Calculated properties

Calculations on the (010) surface of Cs2TeO2F4 (space group C2/m) (9.4 Å film) with r2SCAN yield a conduction band minimum below the vacuum level of 2.65 eV.
Calculations on CaIrP(001) (space group P2_13, #198) (9.2 Å thick layer) with r2SCAN yield an E_vac − E_F of 3.89 eV.
With HISS, we obtain for AuSbSe3Sr(010) (space group P2_1/m, #11) (4.0 Å thick layer) (remark: doubtful) a computed E_g^dir of 0.203 eV.
With PBEsol, we obtain for Sn(0001) (space group P6_3/mmc, #194) (7.6 Å thick hydrogen-passivated film) an ionization energy of 4.66 eV.
With PBE0@PBE, we obtain for a nanosheet of ordered GaSe0.5S0.5 (space group R3m, #160) (3-layer slab) (remark: doubtful) an ionization energy of 5.91 eV.
Calculations on GeNiV(110) (space group Pnma, #62) (4.6 Å thick layer) with r2SCAN yield a computed electronic band gap of 0.00 eV.
Calculations on the Pb_Ag defect (next to 6 Al and 3 Y) in AgAlY (space group P31m, #157) (sublattice concentration 1/9) with HSEsol yield a density of states within about 0.4 eV of the Fermi energy of 0.361 states/eV per atom.
Calculations on the Vac_Nb (q = 0) defect (site 2 of 3) in C6Nb3V2W (space group Pm, #6) (24-atom supercell, referenced to the pure elements) with r2SCAN yield an E_form of 4.03 eV.